First-principles data

When nitrogen adatom on the (211) surface of iridium is calculated with r²SCAN+rVV10//rev-vdW-DF2 (remark: the same calculation in rev-vdW-DF2 missed its lab check), the ΔE_form (ref. NH₃(g) and H₂(g)) is 0.23 eV. We ran DD-PBE0 on interstitial O₂ in low-density a-InGaZnO₄ (5.24 g/cm³) (at a site beside a void where it rests at charge 0 as a triplet O2 molecule, with O bonded to no metal, and O bonded to no metal, Fermi level at the conduction band minimum, against O2 gas) (remark: a learned potential made the glass; not checked against measurements, and a related check on crystals missed; without dispersion; one site in one model) and found that its E_form, charge state 0 is 0.06 eV. We ran DFT-HSE06 on the F-for-O substitution in amorphous In-Zn oxide with 1 In to every 3 Zn (at an O site originally bonded to Zn at 1.97 Å, Zn at 1.99 Å, Zn at 2.06 Å, In at 2.22 Å, Fermi level at the conduction band minimum, against ½F2 and ½O2) (remark: a learned potential made the glass; not checked against measurements; one site in one model) and found that its E_form, charge state +1 is -1.02 eV and its E_form, charge state -1 is 2.63 eV. We ran RPBE//rev-vdW-DF2 on NH₂NH on the (110) surface of molybdenum precovered with 7.1 NH species per nm² (1.12 nm² cell) (remark: the same calculation in rev-vdW-DF2 missed its lab check on clean surfaces; the layer rearranges into a lower form than its reference; the layer has a lower arrangement that the search missed; the search may have missed a lower arrangement of the layer) and found that its ΔE_form (ref. NH₃(g) and H₂(g)) is 1.24 eV and its adsorption energy relative to that on the clean surface (positive = destabilized) is 0.68 eV. We ran RPBE//rev-vdW-DF2 on Al(CH₃CH(CH₂)CH₃)(CH₃) on the Al-terminated Al₃Ta(110) surface (remark: the same calculation in rev-vdW-DF2 missed its lab check) and found that its formation energy w.r.t. Al(s) + CH₄(g) + H₂(g) is 3.92 eV. We ran RPBE//rev-vdW-DF2 on Si(CH3)2 adsorbed on Ni(111) (remark: the same calculation in rev-vdW-DF2 missed its lab check) and found that its ΔE_form with CH₄, SiH₄ and H₂ gases as the energy reference is 0.19 eV. We ran HISS on interstitial H near the interface in model 2 of a-SiO₂ on a-InGaZnO₄ (3.1 Å into the amorphous InGaZnO4 from interface 1, bonded to 1 O at charge +1, bonded to 1 Zn at charge -1, Fermi level at the VBM of amorphous InGaZnO4, against H2 molecules) (remark: one site in one model; its depth differs with its charge; not checked against measurements) and found that its E_form(q = -1) is 4.43 eV. When AlH(CH3)2I adsorbed on Al-terminated Al3Ti(110) is calculated with rev-vdW-DF2 (remark: this method missed its lab check; a bond is so stretched that an adsorbate may be little more than its pieces; some starts fell apart, so it may be short-lived), the formation energy w.r.t. Al(s) + CH₄(g) + HI(g) + H₂(g) is -1.30 eV.